Calculated properties

formula	method	remark	result
HgMgTe (50% Hg)/cadmium telluride interface, coherently strained to (001)-oriented CdTe	HSE06 + spin-orbit coupling	-	conduction band offset of CdTe with respect to Hg0.5Mg0.5Te 0.152 eV; valence band offset of Hg0.5Mg0.5Te with respect to CdTe -0.0502 eV; calculated Eg(Hg0.5Mg0.5Te) 1.16 eV; calculated Eg(CdTe) 1.27 eV
2D heterostructure indium monoselenide/tin monosulfide	r²SCAN+rVV10 with HSE06 band edges	this method failed a lab check: barrier for holes	valence band offset of SnS with respect to InSe 1.33 eV
rhombohedral magnesium cyanamide (01-12) covered by trigonal germanium dioxide (10-10)	r²SCAN+rVV10 with HSE06 band edges	-	valence band offset of GeO2 with respect to MgCN2 -1.92 eV; conduction band offset of GeO2 with respect to MgCN2 -1.51 eV
orthorhombic Cs2Se3(110)/cubic germanium(111)	r²SCAN+rVV10	-	work of interfacial separation 0.653 J/m2; minimum interfacial distance 2.48 Å; potential step due to the interface dipole -1.95 eV
Fm-3m ScS(100) on Pm-3m YAg(100)	r²SCAN+rVV10	-	work of interfacial separation 2.04 J/m2; minimum interfacial distance 2.68 Å; contact potential -0.588 eV
B1 neodymium monosulfide (100)/rhombohedral RbLuSe2(11-20), coincidence cell 2	r²SCAN+rVV10	this method failed a lab check: work of separation	work of interfacial separation 0.636 J/m2
C2/m NbAs2(20-1) on Ibam Ba2ZnAs2(010)	r²SCAN+rVV10	this method failed a lab check: work of separation	work of interfacial separation 0.923 J/m2
orthorhombic strontium zinc oxide (001)/cuprite cuprous oxide (111)	r²SCAN+rVV10	-	work of interfacial separation 1.63 J/m2; minimum interfacial distance 1.85 Å; potential step due to the interface dipole -1.32 eV
cubic ScPt(110)/tetragonal nickel fluoride (110)	r²SCAN+rVV10	-	minimum interfacial distance 2.10 Å; potential step due to the interface dipole -1.94 eV
Im-3m Nb(110) on F-43m AlAs(110)	r²SCAN+rVV10 with HSE06 band edges	this method failed a lab check: a barrier's change between two metals on one substrate	electron Schottky barrier 0.743 eV; hole Schottky barrier 1.24 eV
orthorhombic Sr3P4(010) covered by monoclinic zinc diarsenide (100)	r²SCAN+rVV10 with HSE06 band edges	-	valence band offset of ZnAs2 with respect to Sr3P4 0.265 eV; conduction band offset of ZnAs2 with respect to Sr3P4 -0.356 eV
tetragonal TiAlN2(001) [rock salt (100)]/tetragonal terbium phosphate (110)	r²SCAN+rVV10	this method failed a lab check: work of separation	work of interfacial separation 0.934 J/m2
monolayer WSSe (S side down) on RuAl(110)	r²SCAN+rVV10	-	work per unit area to rigidly separate the interface 1.32 J/m2; interlayer spacing at the contact 2.37 Å; contact work function 4.84 eV; vacuum-level shift ΔE_vac upon sheet adsorption -0.852 eV
tetragonal tin dioxide (100)/zircon-type tantalum borate (110)	r²SCAN+rVV10	-	work of interfacial separation 1.90 J/m2; minimum interfacial distance 1.92 Å; potential step due to the interface dipole -0.975 eV
tetragonal tungsten monoboride (001)/cubic AuZn(100)	r²SCAN+rVV10	-	work of interfacial separation 3.13 J/m2; minimum interfacial distance 2.37 Å; contact potential 0.812 eV
rhombohedral barium hexafluorogermanate (10-10) covered by tetragonal Ba2HfS4(001)	r²SCAN+rVV10 with HSE06 band edges	-	valence band offset of Ba2HfS4 with respect to BaGeF6 5.43 eV; conduction band offset of Ba2HfS4 with respect to BaGeF6 -1.50 eV